| Crystal | Space group | System | Theory | Result |
|---|---|---|---|---|
| Y$_2$Co$_3$Ge | P6$_3$/mmc | point defect $\mathrm{Co_{Ge}}^{0}$, 36-atom cell | PBEsol | average DOS within approximately ±0.4 eV of the Fermi level 1.161 states/eV per atom; spin polarization near the Fermi level -19.67 %; total spin moment per cell 5.363 μB; highest spin magnetic moment among all atomic sites 1.329 μB |
| YLuAu$_6$ | Pmm2 | - | r2SCAN | average DOS within approximately ±0.4 eV of the Fermi level 0.337 states/eV per atom; mixing enthalpy with respect to Pmmn YAu$_3$ and Pmmn LuAu$_3$ 1.394 meV atom⁻¹ |
| YMnGe | Pnma | - | vdW-DF-C09 | average DOS within approximately ±0.4 eV of the Fermi level 0.799 states/eV per atom; highest spin magnetic moment among all atomic sites 2.971 μB |
| Y2Rh3Si | R-3m | neutral Rh-on-Si antisite, 24-atom cell | r2SCAN+rVV10 | average DOS within approximately ±0.4 eV of the Fermi level 0.532 states/eV per atom |
| Au$_2$Ag$_2$In | R3m | - | r2SCAN | average DOS within approximately ±0.4 eV of the Fermi level 0.306 states/eV per atom |
| V$_3$NiPt | Cmcm | - | optB88-vdW | average DOS within approximately ±0.4 eV of the Fermi level 0.929 states/eV per atom |
| Zr$_3$N$_2$ | C2/m | point defect $\mathrm{Hf_{Zr}}$ (site 1 of 2), 1 in 21 | r2SCAN+SOC | average DOS within approximately ±0.4 eV of the Fermi level 0.422 states/eV per atom |
| Ti$_5$Ta$_5$W$_2$ | C2/m | - | vdW-DF3-opt2 | average DOS within approximately ±0.4 eV of the Fermi level 1.378 states/eV per atom |
| Ti$_4$BN$_2$ | Cmcm | point defect $\mathrm{Se_{B}}$, 1 in 6 | OFR2 | average DOS within approximately ±0.4 eV of the Fermi level 0.439 states/eV per atom |
| Hf3Zr2Ti2N7 | C2/m | Fe substituting for Ti, 25% Fe | r2SCAN | average DOS within approximately ±0.4 eV of the Fermi level 0.360 states/eV per atom; spin polarization near the Fermi level -8.47 %; total spin moment per cell 4.13 μB; highest spin magnetic moment among all atomic sites 3.265 μB |
| VRh$_3$ | Pm-3m | point defect $\mathrm{Sb_{Rh}}$, 1 in 24 | r2SCAN | average DOS within approximately ±0.4 eV of the Fermi level 0.752 states/eV per atom |
| Hf6C | P-31m | neutral Hf vacancy, 28-atom cell | r2SCAN+SOC | average DOS within approximately ±0.4 eV of the Fermi level 0.785 states/eV per atom |
| A15 Nb$_3$Ge | Pm-3n | point defect $\mathrm{Sn_{Ge}}$, 1 in 8 | PBEsol | average DOS within approximately ±0.4 eV of the Fermi level 1.093 states/eV per atom |
| LaGa$_2$Si$_2$ | P-3m1 | - | r2SCAN | average DOS within approximately ±0.4 eV of the Fermi level 0.366 states/eV per atom |
| infinite-layer CaCuO$_2$ | - | - | MS-PBEl | average DOS within approximately ±0.4 eV of the Fermi level 0.168 states/eV per atom |
| Ti$_6$N$_5$ | C2/m | - | LDA | average DOS within approximately ±0.4 eV of the Fermi level 0.410 states/eV per atom |